## MnCaOS (space group Cmc2_1)
r2SCAN with spin–orbit coupling results
magneto-crystalline anisotropy energy density K_MCA: 0.010 MJ/m³
magnetocrystalline energy: 0.0046 meV per magnetic atom

## Y2Pt3Al (space group P63/mmc)
r²SCAN results
EFG Vzz (Pt): -12.3 ×10²¹ V/m²
platinum electric field gradient (EFG) asymmetry parameter: 0.71

## CuS(0001)/BaO2H2(001) interface
r2SCAN+rVV10 results
minimum interfacial distance: 1.94 angstrom
interface dipole (ID): 1.06 eV

## P-43m Cu3NbS4(110) on F-43m AlP(110)
r2SCAN+rVV10 results
work of separation per unit area: 0.82 J m-2
interface dipole (ID): 1.16 eV

## IrNi3Ca2Sb4 (space group P-4m2), 193Ir Mössbauer spectrum
r²SCAN results
Ir quadrupole splitting: -1.24 mm/s
EFG Vzz (Ir): -8.03 ×10²¹ V/m²
iridium electric field gradient (EFG) asymmetry parameter: 0.00

## Hf(10-11)/PbSe(100) stack
r2SCAN+rVV10 with HSE06 band edges results
remark: this method failed a lab check: a barrier's change between two metals on one substrate
n-type barrier height: 0.03 eV
p-type barrier height: 0.13 eV

## film of Al(001) on matlockite-structured LaOCl(001)
r2SCAN+rVV10 results
interface distance d_int: 3.40 angstrom

## CrNbP (space group Pnma), neutral niobium vacancy defect, Nb-rich
r²SCAN results
unrelaxed defect formation energy: 2.94 eV

## AlGaCu2Se2S2 (space group C2)
r²SCAN results
root-mean-square displacement of sulfur atoms along a at 298 K: 0.090 angstrom
square root of the b-axis mean-square displacement of S at 298 K: 0.092 angstrom
u_rms,∥c(S, 298 K): 0.089 angstrom

## PbRbPS4 (space group P2_12_12_1), calculated at 300 K
r2SCAN+rVV10 results
median group velocity vg of the heat carriers: 1.4 km/s

## Ag7BaF12 (space group Im-3)
HSE results
largest unsigned sphere-projected magnetic moment among silver sites: 0.52 μB
largest unsigned sphere-projected magnetic moment among fluorine sites: 0.12 μB

## GaHgNa2F8 (space group Cmmm)
r2SCAN shifted to the HSE06 gap results
α_direct at λ = 589 nm: 0.017 per μm

## NiAlS2 (space group I212121)
r²SCAN results
one-dimensional r.m.s. amplitude of vibration of nickel atoms at 298 K: 0.110 angstrom
one-dimensional r.m.s. amplitude of vibration of aluminum atoms at 298 K: 0.092 angstrom
one-dimensional r.m.s. amplitude of vibration of sulfur atoms at 298 K: 0.090 angstrom

## AuAg2Y3 (space group P-3m1), 197Au Mössbauer spectrum
r²SCAN results
Au quadrupole splitting: 0.25 mm/s
EFG Vzz (Au): 2.34 ×10²¹ V/m²
gold electric field gradient (EFG) asymmetry parameter: 0.00

## Mg2BaSi2O7 (space group C2/c), calculated at 300 K
r²SCAN results
heat-capacity-weighted anharmonic phonon linewidth as a percentage of frequency: 3.3

## Y4C2Bi (space group Cmcm)
r²SCAN results
ΔHf: -0.63 eV per atom